Computed values

Q: What does r2SCAN give for a neutral vacancy on the vanadium sublattice (v_V) in hexagonal RhV2C in P63/mmc (32-atom supercell, referenced to the pure elements)?
A: The E_form is 3.81 eV.

Q: What does PBEsol give for the neutral P self-interstitial (P_i) in orthorhombic Na3POS3 in Cmc21 (32-atom supercell, referenced to the pure elements)?
A: The E_form is 1.86 eV.

Task: estimate the BEEF-vdW result for a neutral Y-on-Ni antisite defect (YNi) (site 2 of 4) in monoclinic AgNi8Y3 in Cm (36-atom supercell, referenced to the pure elements) (remark: doubtful: it includes the strain energy of another functional's geometry).
Answer: E_form 3.06 eV

Task: estimate the r2SCAN result for a neutral vacancy on the Al sublattice (VAl) (site 2 of 3) in tetragonal Al4InZn3Sr2 in P-4m2 (30-atom supercell, referenced to the pure elements).
Answer: E_form 1.55 eV

Q: What does SevenNet-0 (machine-learned potential) give for a neutral vacancy on the Mn sublattice (VMn) in tetragonal MnMgSi in P4/nmm (24-atom supercell, referenced to the pure elements)?
A: The E_form is 0.72 eV.

Q: What does HSE06 give for a neutral vacancy on the W sublattice (VW) (site 3 of 4) in triclinic WTa in P-1 (32-atom supercell, W-rich conditions) (remark: doubtful: it includes the strain energy of another functional's geometry)?
A: The E_form is 4.11 eV.

Task: estimate the r2SCAN result for a neutral vacancy on the Co sublattice (VCo) in cubic Co6NbTi in Fm-3m (32-atom supercell, referenced to the pure elements) (remark: doubtful: the cells may be in different spin or electronic states, so their differences needn't come from the stated change).
Answer: E_form 0.15 eV

Task: estimate the HSE06 result for a neutral vacancy on the Ta sublattice (VTa) in triclinic Nb5TaAs2P4 in P1 (48-atom supercell, referenced to the pure elements) (remark: doubtful: it includes the strain energy of another functional's geometry).
Answer: E_form 5.08 eV

Task: estimate the HSE06 result for a neutral vacancy on the Ta sublattice (VTa) in orthorhombic MoW4Nb2Ta in Pmmm (32-atom supercell, referenced to the pure elements) (remark: doubtful: it includes the strain energy of another functional's geometry).
Answer: E_form 4.29 eV

Task: estimate the HSE06 result for a neutral vacancy on the Li sublattice (VLi) (4-fold site) in rhombohedral ordered LiCdP0.5Sb0.5 in R3m (24-atom supercell, referenced to the pure elements) (remark: doubtful: it includes the strain energy of another functional's geometry).
Answer: E_form 1.65 eV

Q: What does r2SCAN give for a neutral vacancy on the Pb sublattice (VPb) (next to 3 S and 3 Se) in monoclinic Pb3Mg2S4Se in C2/m (30-atom supercell, referenced to the pure elements)?
A: The E_form is 2.04 eV.

Task: estimate the r2SCAN result for a neutral O vacancy in Rb3PtO4 in I4/mmm (32-atom cell, from the pure elements).
Answer: E_form 0.46 eV

Q: What does HSE06 give for a neutral Pd-on-Zn antisite defect (PdZn) (next to 1 Pd, 9 Zn and 2 Zr) in triclinic Zn11PdZr in P-1 (26-atom supercell, referenced to the pure elements) (remark: doubtful: it includes the strain energy of another functional's geometry)?
A: The E_form is -0.91 eV.

Q: What does LDA give for a neutral vacancy on the H sublattice (VH) (site 1 of 4) in monoclinic ZnN2H4Te in P21 (32-atom supercell, referenced to the pure elements) (remark: doubtful: it includes the strain energy of another functional's geometry)?
A: The E_form is 1.86 eV.

Task: estimate the SG4 result for a neutral In vacancy (site 2 of 4) in In4GaBAs6 in P1 (36-atom cell, from the pure elements) (remark: doubtful: it includes the strain energy of another functional's geometry).
Answer: E_form 2.55 eV

Q: What does r2SCAN give for a neutral vacancy on the Ru sublattice (VRu) in orthorhombic ZnRu2La5 in Fmmm (32-atom supercell, referenced to the pure elements)?
A: The E_form is 1.06 eV.

Task: estimate the r2SCAN+D3(BJ) result for a neutral Pt-on-Cu antisite defect (PtCu) in orthorhombic Al6CuPt2 in Immm (36-atom supercell, referenced to the pure elements).
Answer: E_form -2.30 eV

Q: What does SevenNet-0+D3(BJ) (machine-learned potential) give for a neutral vacancy on the O sublattice (VO) (2-fold site) in rhombohedral Ga2CaAs2O7 in R32 (36-atom supercell, referenced to the pure elements)?
A: The E_form is 3.18 eV.

Task: estimate the r2SCAN+rVV10 result for a neutral O interstitial in TaNb2WSe8 in Pmm2 (24-atom cell, from the pure elements).
Answer: E_form -1.51 eV

Q: What does HSE06 give for the neutral Mg self-interstitial (Mg_i) in orthorhombic WMg2SrN4 in Pmn21 (32-atom supercell, referenced to the pure elements) (remark: doubtful: it includes the strain energy of another functional's geometry)?
A: The E_form is 4.67 eV.

Task: estimate the BEEF-vdW result for a neutral Co vacancy (site 3 of 4) in Mn4Co8GaSi3 in R-3m (48-atom cell, from the pure elements) (remark: doubtful: it includes the strain energy of another functional's geometry).
Answer: E_form 0.73 eV

Task: estimate the r2SCAN result for a neutral In-on-Mg antisite (site 5 of 5) in Mg12In3Ga in P4/mmm (32-atom cell, from the pure elements).
Answer: E_form -0.07 eV

Q: What does LDA give for a neutral vacancy on the Te sublattice (VTe) (site 3 of 9) in trigonal Bi2Sb4Te9 in P3m1 (45-atom supercell, referenced to the pure elements) (remark: doubtful: it includes the strain energy of another functional's geometry)?
A: The E_form is 1.97 eV.

Task: estimate the PET-OMat-S (machine-learned potential) result for a neutral Si-on-Mo antisite defect (SiMo) (next to 9 Ge and 1 Si) in tetragonal ordered W0.25Mo0.75Ge1.25Si0.75 in P4mm (48-atom supercell, referenced to the pure elements).
Answer: E_form 3.80 eV

Task: estimate the r2SCAN+rVV10 result for a neutral vacancy on the O sublattice (VO) (4-fold site) in monoclinic Ti2LaKO6 in C2/m (30-atom supercell, referenced to the pure elements).
Answer: E_form 6.19 eV

Q: What does HSE06 give for a neutral vacancy on the Ti sublattice (VTi) (site 3 of 3) in triclinic ordered Hf0.5Ti2.5N2 in P-1 (30-atom supercell, referenced to the pure elements) (remark: doubtful: it includes the strain energy of another functional's geometry)?
A: The E_form is 3.24 eV.

Task: estimate the PBEsol result for the neutral O self-interstitial (O_i) in rhombohedral IrO3 in R-3c (32-atom supercell, O-rich conditions).
Answer: E_form 2.28 eV

Task: estimate the rev-vdW-DF2 result for a neutral F interstitial in TaWSe4 in P-6m2 (24-atom cell, from the pure elements).
Answer: E_form -1.08 eV

Task: estimate the LDA result for a neutral S-on-Te antisite in a sheet of Ga2TeS (32-atom cell, from the pure elements) (remark: doubtful: it includes the strain energy of another functional's geometry).
Answer: E_form -0.76 eV

Q: What does PBEsol give for a neutral vacancy on the Al sublattice (VAl) (site 4 of 4) in trigonal Al8Mg3Ca in P3m1 (36-atom supercell, referenced to the pure elements)?
A: The E_form is 0.63 eV.

Q: What does HSE06 give for a neutral interstitial H atom (H_i) in hexagonal AlV3C2 in P63/mmc (48-atom supercell, referenced to the pure elements) (remark: doubtful: it includes the strain energy of another functional's geometry)?
A: The E_form is 0.50 eV.

Task: estimate the PET-MAD-S 1.6 (machine-learned potential) result for the neutral Zr self-interstitial (Zr_i) in hexagonal Pt3Ti2Zr3 in P63/mcm (32-atom supercell, referenced to the pure elements).
Answer: E_form 2.56 eV